Simulation summary

[PBEsol] ZrTi4VN6 (zirconium titanium vanadium nitride) (space group P1), neutral missing titanium atom (Va(Ti)) (site 3 of 4), 36-atom cell, μi = μi(pure element): formation energy = 3.38 eV
[HSE06] TaVMo8Si6 (space group C2), neutral V-on-Si antisite (next to 8 Mo and 2 Si), 32-atom cell, from the pure elements (remark: doubtful: it includes the strain energy of another functional's geometry): formation energy = 1.58 eV
[r2SCAN+D3(BJ)] Au8Cu intermetallic (space group I4/mmm), neutral oxygen interstitial defect (O(i)), 27-atom simulation cell, Cu-rich chemical potentials: formation energy = 1.14 eV
[r2SCAN] In2GaBAs4 (space group Pmm2), neutral gallium antisite on the boron site (Ga(B)), 32-atom cell, μi = μi(pure element): formation energy = -2.00 eV